DFT results

## IrY4O3 (space group Cmmm, #65)
SevenNet-0 (machine-learned potential) results
min. optical phonon freq. at Γ (imag. as negative): -66.08 cm^-1

## Al6AgNiRu2 (space group Amm2, #38)
PET-OMat-S (machine-learned potential) results
min. optical phonon freq. at Γ (imag. as negative): -25.57 cm^-1

## NiRhMnHf (space group F-43m, #216)
PET-OMat-S (machine-learned potential) results
min. optical phonon freq. at Γ (imag. as negative): 125.2 cm^-1

## SnSiSe (space group P4/nmm)
r²SCAN results
min. optical phonon freq. at Γ (imag. as negative): -35.83 cm^-1